Simulation summary

fluorine-terminated silicon (111) with one Si-F bond per top-layer atom, etch step (*Si)SiF3 + H2O(g) → *SiH + SiF3(OH)(g) (H2O breaking the last Si-Si back bond; once the site has reacted with 2 F2), lateral cell size: 1.15 nm² by HSE06-D3(BJ)//r2SCAN+rVV10 (remark: an adsorbed atom starts beneath the surface; its k-points omit Γ, so the gap may be too wide; may include the relief of strain in an etched pit; other bonds change too) → calculated gap of the thin slab with its surface states (after the step, with any gaseous product gone) 1.91 eV, highest occupied level of the slab (after the step, with any gaseous product gone, relative to vacuum) -7.26 eV, lowest unoccupied level of the slab (after the step, with any gaseous product gone, relative to vacuum) -5.35 eV
AlH(CH₃)₂* + Ti(CH₃)Cl₃* ⟶ AlH(CH₃)₂Cl* + Ti(CH₃)Cl₂* step at the Al-terminated γ-TiAl (110) slab by harmonic transition-state theory on rev-vdW-DF2 (remark: this method missed its lab check on barriers; a bond is so stretched that an adsorbate may be little more than its pieces) → log10 of the backward rate constant in s⁻¹ (300 °C, per site at unit coverages) 7.5
hcp Ru (P6₃/mmc), chromium-vacancy complex, in the lowest-lying minimum on its diffusion path by GGA-PBEsol (remark: a rival form or path lies close; this method missed its lab check) → relaxation volume -5.9 Å³
ScNi₄As₂ (P4₂/mnm), r²SCAN geometry by PBEsol + Boltzmann transport with a constant mean free path (remark: not checked against measurements) → transverse orbital magnetoresistance Δρ/ρ (averaged over three axes, with field times mean free path at 100 T nm) 3.1 %, transverse orbital magnetoresistance Δρ/ρ (averaged over three axes, with field times mean free path at 1000 T nm) 56 %, longitudinal orbital magnetoresistance Δρ/ρ (averaged over three axes, with field times mean free path at 100 T nm) 1.7 %, longitudinal orbital magnetoresistance Δρ/ρ (averaged over three axes, with field times mean free path at 1000 T nm) 21 %
aqueous cleavage of the Ge-Si bond of GeH-Si at a corner of a ten-atom cage cut from silicon and capped with H, as on a (111) face, with Si elsewhere (a cluster model of SiGe) by HF2⁻, adduct-free direct pathway, 1 M etchant, 3 added explicit waters by ωB97M-V/SMD//B3LYP-D4 (remark: this method missed its lab check; ωB97M-V's barriers for Ge and SiGe are far above those from measured etch rates) → Gibbs energy barrier at 25 °C (largest rise from the reactants or any minimum reached first) 168.7 kJ/mol, log10 of the Eyring rate per bond in s⁻¹ (25 °C, 1 mol/L of etchant) -16.8, log10 of the second-order Eyring rate constant per bond in L mol⁻¹ s⁻¹ (25 °C, dilute limit) -16.8
zinc blende GaN doped with 37.5% Sc on the cation sites, zero stress, one Ga₃₀Sc₁₈N₄₈ special quasirandom structure (SQS) by r2SCAN+rVV10 → mean Bader charge of Ga 1.62 e, mean Bader charge of Sc 1.88 e, mean Bader charge of N -1.71 e
normal Si-Si bond with added fluorine near the Si(001)/SiO₂ interface in model 3, in the silicon, 1.6 Å away from interface 1 by HSE (remark: one site in one model; the passivant doesn't stay bonded at the defect; the defect moves or rebonds away from this site; this method missed its lab check) → transition level above valence band of Si (+1/0) 0.19 eV, transition level above valence band of Si (0/-1) 1.06 eV
gas-phase reaction Ir(iPr-amd)(CO)2 → Ir(CO)2 + iPr-amd, iPr-amd: N,N'-diisopropylacetamidinato by a collision-limit estimate on r2SCAN-D4//PBE0-D3(BJ) (remark: not checked against measurements; spin-orbit coupling is treated only roughly) → log10 of an upper bound on the high-pressure rate constant in s⁻¹ (200 °C) -27.5, log10 of an upper bound on the high-pressure rate constant in s⁻¹ (300 °C) -19.3, log10 of an upper bound on the high-pressure rate constant in s⁻¹ (400 °C) -13.5
monoclinic HfO₂ (P2₁/c), tantalum at the hafnium position, at the chemical-potential limit giving the lowest formation energy, Δμ(Ta) = -0.09 eV, Δμ(Hf) = -2.83 eV (elemental references) by r2SCAN with HSE06 band edges (remark: not checked against measurements) → formation energy with Fermi level at valence band top (charge +1) -3.83 eV, formation energy with Fermi level at valence band top (charge 0) 0.64 eV, formation energy with Fermi level at valence band top (charge -1) 5.61 eV, formation energy with Fermi level at valence band top (charge -3) 17.12 eV, formation energy with Fermi level in mid gap -0.99 eV
TaC (Fm3̄m), vacancy-mediated nickel diffusion, replacing carbon, with a carbon-site vacancy as its partner by PBEsol on r2SCAN geometries (remark: the same calculation in r2SCAN missed its lab check) → activation energy of diffusion at a fixed vacancy concentration 2.70 eV
bixbyite In₂O₃, indium monovacancy, indium site having 6 oxygen neighbours, mean distance 2.19 Å, excess of spin-up over spin-down worth 1 μB at charge 0 and 0 μB at charge -1 by DD-r2SCAN (remark: one charge is never the lowest (negative U); the host also self-traps holes; such values missed their lab check) → emission width at 0 K (hole capture at charge -1) 0.51 eV
bond scission of adsorbed CH₂C(C)O that gives CHC(C)O* and H* on molybdenum (321) by r2SCAN+rVV10//rev-vdW-DF2 (remark: the same calculation in rev-vdW-DF2 missed its lab check) → activation barrier from the adsorbed reactant 0.50 eV
wurtzite-phase ZnO(0001) hydroxylated to a coverage of 5.6 bridge-bonded OH per nm², reaction O-H* + Hf(NMe2)4 → O-Hf(NMe2)3* + HNMe2 (Hf(NMe2)4 = tetrakis(dimethylamido)hafnium), 1.08 nm² periodic slab model by HSE06-D3(BJ)//r2SCAN+rVV10 (remark: not checked against measurements; the polar slab has an unscreened field) → reaction energy (from the separated reactants to the adsorbed products) -3.78 eV, reaction energy (from the separated reactants to the separated products) -2.85 eV, reaction energy (from the separated reactants to the separated products, with the surface annealed) -3.63 eV, desorption energy of the gaseous product 0.93 eV
HCOOH/amorphous InGaZnO₄ adsorption system with a bare substrate, coverage 0.86 per nm², reacted: split into CHO2 (on In and Zn) and H (on O), 1 O-H bond opened by ωB97M-V//r2SCAN+rVV10 (remark: not checked against measurements; one small patch, and a learned potential made the glass; other products may be lower) → reactive adsorption energy from the gas (negative if exothermic) -2.43 eV
clean (1̄11) face of ZrO₂ in the monoclinic phase, surface Zr atom (bonded to 6 O, and to N of the adsorbate; 0.8 Å below the adsorbate-free surface's top heavy atom) beside intact adsorbed SiMe3(NHSiMe3), θ = 0.75 nm⁻² by r2SCAN ΔSCF on r2SCAN+rVV10 geometries (remark: its lab check passed, but had no case like this; its calibration, in a metal, may not carry over; at best metastable, as a reacted form is lower; less sure for a transition metal in a compound) → core-level Zr 3d5/2 binding energy (from the vacuum level of the adsorbate-free surface, calibrated to one measured line) 186.65 eV
gas-phase ion-pair formation e⁻ + AlMeBr2 → AlMeBr⁺ + Br⁻ + e⁻ by B2GP-PLYP-D3(BJ)//ωB97X-D3(BJ) (remark: not checked against measurements) → thermochemical threshold energy at 0 K 7.91 eV
gaseous CrI, name: chromium monoiodide by ωB97M-V//ωB97X-D3(BJ) (remark: not checked against measurements; includes a large, rough spin-orbit shift) → vertical ionization energy 7.97 eV, adiabatic ionization energy 7.96 eV
orthorhombic (Pca2_1) Hf₀.₅Zr₀.₅O₂(001) ferroelectric capacitor with W(110) electrodes at zero bias, up-polarized monodomain film of 8 cation planes, chemically ordered, abrupt contacts, mismatch taken up by straining the bcc W, cubic fluorite as the zero of P, top contact with a complete La layer replacing the outermost cations and 1/2 O missing per cation replaced by RPBE on r2SCAN+rVV10 geometries (remark: not checked against measurements) → shift of the top interface's electron barrier from the stoichiometric interface's -0.29 eV
SiGe (F-43m) with Tl on 6.25% of the Ge sites (1.5×10²¹ cm⁻³), ordered alloy, periodic array of neutral dopants, at the undoped r2SCAN lattice, no spin-orbit coupling by HSE06 on r2SCAN geometries (remark: not checked against measurements) → Fermi level below the valence band edge 0.400 eV, Fermi level below the conduction band edge 1.272 eV
oxygen-vacancy–nitrogen complex near the interface of an amorphous HfO₂ film on amorphous In₂O₃, at a depth of 1.3 Å in amorphous In₂O₃ from interface 1 by r²SCAN (remark: one site in one model; one charge is only metastable; includes a wider rearrangement of the stack; an unsure charge correction; the same calculation in HSE06 missed its lab check) → transition level above valence band of amorphous In2O3 (+3/+2) 2.26 eV
clean (111) surface of copper, butylsilane adsorbed, 0.88 nm² slab cell, gas phase at 10 Pa by transition-state theory on rev-vdW-DF2//r2SCAN+rVV10 (remark: this method missed its lab check on desorption) → log10 of the equilibrium fractional coverage by the intact molecule, ignoring reactions (250 °C) -8.5
amorphous SiO₂ with 4.1×10¹⁴ OH/cm², reaction O-[C4H12NSi]* + HfI4 → O-HfI3* + [C4H12NSi]I at a full inhibitor layer of bis(dimethylamino)dimethylsilane (bound by SiMe2(NMe2)2 + H* → SiC4H12N* + C2H7N; 2.1 per nm²), less one molecule per cell,, 1.45 nm² slab cell, gas phase at 10 Pa by transition-state theory on ωB97M-V//r2SCAN+rVV10 (remark: not checked against measurements; one patch of a glass that a learned potential made; the reference layer relaxed to a lower form; the slab has a lower form; with estimated vibrations) → log10 of the rate constant of the reaction from the adsorbed state in s⁻¹ (250 °C) -4.1
Al_4 cluster on the bare WC(0001) surface with W as the outermost layer, lowest-lying isomer found, unreacted with the support by r2SCAN+rVV10 (remark: this method missed its lab check; a larger cell may hold a lower, longer shape) → binding energy per atom against isolated adatoms (positive if bound) 0.93 eV, energy to detach one atom as an isolated adatom 1.07 eV, energy per atom relative to the bulk metal -0.59 eV, binding energy per atom against free atoms (positive if bound) 4.33 eV, energy to split into adsorbed clusters of 2 and 2 atoms 1.69 eV
beta-Ni3Sb (Fm-3m), r2SCAN structure by HSE (remark: the lattice has imaginary phonons at 295 K in one or more functionals) → ballistic conductance per area (across the (001) plane) 1.14 ×10¹⁵ S/m², ballistic conductance per area (across the (110) plane) 1.08 ×10¹⁵ S/m², ballistic conductance per area (across the (111) plane) 1.12 ×10¹⁵ S/m²
ZrIrSn (P6̄2m), r²SCAN geometry by HSE06 + Boltzmann transport with a constant mean free path (remark: the same calculation in r2SCAN missed its lab check; so anisotropic that a polycrystal's value can lie far from the mean; numerically unsure, as it hardly conducts in one direction) → ordinary weak-field Hall coefficient at 295 K (negative if electron-like) (field along a) 17.5 ×10⁻¹⁰ m³/C, ordinary weak-field Hall coefficient at 295 K (negative if electron-like) (field along c) 175 ×10⁻¹⁰ m³/C, ordinary weak-field Hall coefficient at 295 K (negative if electron-like) (averaged over directions) 69.8 ×10⁻¹⁰ m³/C
dissociative electron attachment to gas-phase W(NH₃) giving W⁻ + NH₃ by ωB97M-V//ωB97X-D3(BJ) (remark: not checked against measurements) → thermochemical threshold energy at 0 K 0.12 eV
GaSb (F4̄3m), anti-phase boundary on the (110) plane, 2% biaxial compressive strain in the plane, periodic repeat of 30 Å by TASK on r2SCAN geometries (remark: not checked against measurements) → calculated band gap narrowing 0.115 eV, valence band edge relative to the perfect crystal's 0.023 eV, conduction band edge relative to the perfect crystal's -0.092 eV
GaN(0001), with three Cl for every four top Ga atoms, reaction Ga(hfac)* + Cl* + Hhfac(g) → Ga(hfac)2* + HCl(g) at a top Ga atom (originally bonded to 3 N and 2 Cl), in-plane supercell area: 1.05 nm2 by ωB97M-V//r2SCAN+rVV10 (remark: not checked against measurements; a state may be metastable; crowded by its periodic images; the polar slab has an unscreened field) → reaction energy of the ligand's uptake 3.17 eV
H₂S/Cl/Si₀.₅Ge₀.₅(100)-(2×1) with 1 ML Cl, i.e. one Cl per surface dimer atom, not dissociated, surface concentration 0.82E14 cm-2 by r2SCAN+rVV10 in VASP (remark: not checked against measurements; one random arrangement of the alloy) → adsorption energy (negative if bound) -0.18 eV
CH3C adsorbed on Al-terminated Al3Ti(110) by r2SCAN+rVV10//rev-vdW-DF2 (remark: the same calculation in rev-vdW-DF2 missed its lab check) → formation energy (against CH4(g) and H2(g)) 2.18 eV
reaction Si(OH)(NH₂)₂(NHSiH₃) + H₂O → SiH₃(NH₂) + Si(OH)₂(NH₂)₂ in aqueous solution, 1 molar in pure water, molecules treated as undissociated, explicit solvent omitted by ωB97M-V/SMD//B3LYP-D4 (remark: checked against only a few measurements) → Gibbs energy of reaction at 25 °C -39.7 kJ/mol, electronic energy of reaction -24.9 kJ/mol
breakup of the free negative ion CoF(NH₂)⁻ into Co(NH₂)⁻ and F fragments by ωB97M-V//ωB97X-D3(BJ) (remark: not checked against measurements) → dissociation energy at 0 K 5.94 eV